* Sn-substituted AlSb (F-43m, Al-site dopant fraction 6.25%, dopant concentration 1.1×10²¹ cm⁻³), periodic doping, neutral charge state, lattice vectors held at pristine r2SCAN+rVV10 values, SOC off: DFT (r2SCAN) (remark: not checked against measurements) calculated band gap of the undoped host 1.469 eV
* gaseous AlH3, name: aluminium trihydride: binary-encounter-Bethe (BEB) theory on Hartree-Fock orbitals with an ωB97M-V threshold (remark: this method missed its lab check) peak total electron-impact ionization cross section 4.81 Å²
* amorphous Ga2O3, Ga atom (neighbours O at 1.85, 1.89, 1.90, 1.91 and 2.12 Å; nearest metal Ga at 2.85 Å; 4.37 Å from the defect) at an O vacancy holding one H (charge 0; as H on metal; the missing O was bonded to 3 Ga; nearest metals Ga at 1.5 Å, Ga at 1.7 Å, Ga at 2.7 Å, Ga at 2.8 Å and Ga at 3.4 Å): HSE06 on r²SCAN geometries (remark: a learned potential made the glass; this form is never the stable one in HSE06) net s spin on the atom (in its PAW sphere) 0.003 electrons, net p spin on the atom (in its PAW sphere) 0.003 electrons, net d spin on the atom (in its PAW sphere) 0.001 electrons
* monoclinic ZrO2, As at the O position (As_{O}), on O bonded to 3 Zr at 2.09 Å on average, magnetization 0 μB per cell at charge +3 and 1 μB per cell at charge +2, not the lowest-energy form at charge +3: DD-r²SCAN (remark: it has rearranged away from the named sites; one charge is never the lowest (negative U); the host also self-traps holes; such values missed their lab check) vertical emission energy if radiative (hole capture at charge +2) 1.53 eV, vertical photoionization energy (hole release from charge +3) 4.69 eV
* rhombohedral ZnInGaO4 (space group R3m), Nb at the Ga position (Nb_{Ga}), ordered approximant, net defect charge +2 e, 1×10²⁶ defects/m³, e-ph scattering omitted: r²SCAN + T-matrix and Boltzmann transport (remark: this method missed its lab check on dopants that give free carriers; the defect's scattering is probably a little low; the real, disordered material conducts heat much less well) mean phonon-defect scattering rate (1.5 THz) 1.1 ns⁻¹
* wurtzite GaN (space group P63mc), B on Ga's site next to In on Ga's site, charge 0, atom: In with 4 N at 2.10 to 2.14 Å, part of the defect: DFT (r2SCAN) Bader charge of In (ground state) 1.54 e
* a bilayer of MoSSe (S-Mo-Se from the bottom) on MoSSe (Se-Mo-S from the bottom) sliding from AbA BcB to AbA CaC stacking, at +4% biaxial strain, sites lettered from the bottom, anions in capitals: optB86b-vdW (remark: not checked against measurements; sensitive to the choice of valence shells) energy of a shear domain wall (Frenkel-Kontorova model) 0.861 eV/nm, energy of a tensile domain wall (Frenkel-Kontorova model) 1.393 eV/nm, width of a tensile domain wall (Frenkel-Kontorova model) 5.31 nm
* O-vacancy defect near the interface of an amorphous HfO2 film on amorphous SiO2, in the amorphous HfO2, 5.5 Å away from interface 1: hybrid DFT (HSE06) (remark: one site in one model; this method missed its lab check) transition level above valence band of amorphous HfO2 (+1/0) 4.35 eV
* unpassivated, adsorbate-free Ge(001) surface, 2×1, reaction GeH3CH3(g) → GeH2CH3* + H* (dissociative adsorption) at neighbouring atoms of two dimers in one row (bare Ge and bare Ge), surface supercell of 2.56 nm²: HSE06-D3(BJ)//r²SCAN+rVV10 (remark: not checked against measurements) adsorption energy before reaction (negative if bound) -0.68 eV, reaction energy (from the separated reactants to the product) -1.59 eV
* Al at the Ru(0001)/O-terminated α-quartz SiO2(0001) coincidence interface, solute at the most stable interstitial site, one per 0.82 nm², 13:4 coincidence cell, 13.9° rotation, SiO2 strained by -0.9% and -0.9%: DFT (r2SCAN) (remark: not checked against measurements; an idealized interface, with no sites tried inside the SiO2; may depend strongly on the coverage) segregation energy from a substitutional site in bulk Ru (negative if bound) -3.00 eV
* the reaction MoF5* → MoF4* + F* on Mo(110) precovered with 10.7 NH per nm², 1.12 nm² cell: RPBE//rev-vdW-DF2 (remark: the layer rearranges into a higher form than its reference, and a lower one may exist; an adsorbed state may be short-lived; it may split as it lands; the barrier may be too high, as the path starts above the reactants' lowest state; the saddle has no imaginary mode on a rigid slab) activation barrier from the adsorbed reactant 0.57 eV
* Al2O3 on (0001)-oriented Al0.25Ga0.75N, Al atom (bonded to 3 O at 1.79 to 2.00 Å and 1 N at 1.89 Å; 2.2 Å from the defect's centre; 1.1 Å into the amorphous Al2O3 from the interface at the N face (000-1) of Al0.25Ga0.75N) at an O vacancy (charge +2; 1.7 Å into the amorphous Al2O3 from the interface at the N face (000-1) of Al0.25Ga0.75N) in a stack: PBEsol ΔSCF on HSE06 geometries (remark: atoms' shifts narrowly missed their lab check; one small model of the interface; the glass has partly ordered; includes a wider rearrangement of the stack; the frozen core made Al's shifts 12% off in test molecules; includes this model's interface dipole) core-level Al 2p binding-energy shift (relative to the mean line inside the Al0.25Ga0.75N without the defect) 2.69 eV, initial-state part of the Al 2p shift (relative to the mean line inside the Al0.25Ga0.75N without the defect) 2.37 eV, final-state (screening) part of the Al 2p shift (relative to the mean line inside the Al0.25Ga0.75N without the defect) 0.32 eV